compound  symmetry  case  method  lowest optical phonon at the zone centre (negative if imaginary) [cm⁻¹]
La2InGa3Al4  #38  [001] axis strained uniaxially by +1.6%  SevenNet-l3i5 (machine-learned potential)  42.90
Sc4NiCu3  #123  -  PET-OMat-S (machine-learned potential)  70.50